Within SCAN, VMnFe4 [F-43m, #216] (at the lattice parameters of VMoFe4) (remark: doubtful) is found to have a magnetization M of 1.9 Bohr magnetons per atom.
Mg3Nb2S8 [C2/m, #12] was studied in DFT (PBEsol) (remark: doubtful), where its electron band mass equals 1.83 m0.
Within rev-vdW-DF2, InB4P3Sb2 [R3m] is found to have a R(589 nm) of 36.19 %, a refractive index at 589 nm of 3.990, an absorption index k at 589 nm of 0.335, a refractive index at 193 nm of 1.580 and an absorption index k at 193 nm of 2.949.
CaCuO2 [P4/mmm] was studied in DFT-LDA, where its theoretical energy band gap equals 0.0 eV. As measured, it has a band gap of 1.5 eV.